Calculated properties

Compound	Symmetry	Case	Functional	Nearest-neighbour distance d_NN of Pb (neighbour: Se), charge +2 [angstrom]	Pb displacement from the ideal lattice site, charge state +2 [angstrom]	Nearest-neighbour distance d_NN of Pb (neighbour: Se), charge +1 [angstrom]	Pb displacement from the ideal lattice site, charge state +1 [angstrom]	Nearest-neighbour distance d_NN of Pb (neighbour: Se), charge 0 [angstrom]	Pb displacement from the ideal lattice site, charge state 0 [angstrom]
cubic ordered Mg0.125Zn0.875Se	F-43m	Pb_Mg defect, ordered phase of the alloy	hybrid DFT (HSE06)	2.63	0.03	2.73	0.03	2.82	0.23